MACE-MPA-0 (machine-learned potential) predicts that Mg substituting for Pd in L12 PdCu3 [Pm-3m] (1 in 8) has a substitution energy of 0.15 eV.
GGA-PBEsol gives Ga2Al2S2Te3Se [P1] (remark: doubtful) an electron band mass of 0.39 m_e.
HSE predicts that a neutral Al antisite on the La site in LaIrAl [Pnma] (24-atom cell) has a DOS within ~0.4 eV of EF of 0.438 states/eV per atom.
r²SCAN predicts that MgAg2GeSe4 [I-4] has a bulk elastic modulus of 52 GPa.
GGA-PBEsol gives the (110) surface of USb [Pm-3m] (13.0 Å film) a total magnetic moment per atom of 1.45 μ_B/atom.
r²SCAN gives Pd2Ge [P31m] a DOS within ~0.4 eV of EF of 0.239 states/eV per atom.
HSE predicts that Pt incorporated on the Au sublattice (site 1 of 3) in Sr2MgAu4In3 [C222] (1 in 12) has a substitution energy of -0.55 eV.
SevenNet-l3i5 (machine-learned potential) gives Si incorporated on the Ga sublattice (8-fold site) in MgNi4Ga3 [R-3m] (1 in 12) a substitution energy of -0.31 eV.